Crystal & Space group & Case & Method & Remark & Surface energy [J/m2] \\
\hline
ZnSiSbAs(100) & #9 & - & DFT (r2SCAN) & may be polar & 0.8 \\
NaLa2BiTeSe & P-3m1 & (0001) surface & r²SCAN+rVV10 & may be polar & 0.8 \\
ordered Ga0.25Al0.75As(110) & #215 & - & DFT (r2SCAN) & - & 0.8 \\
LaPtAl3(101) & #107 & - & DFT (r2SCAN) & - & 1.5 \\
Li2BeSnTe4(10-1) & #6 & - & r²SCAN+rVV10 & perhaps lowered by a distortion & 0.4 \\
cadmium metagermanate perovskite(121) & #62 & - & DFT (r2SCAN) & - & 1.1 \\
Na2InAlGe4(111) & #9 & - & r²SCAN+rVV10 & may be polar & 0.8 \\
Sn2Sb & P-3m1 & (01-11) surface & r²SCAN+rVV10 & - & 0.5 \\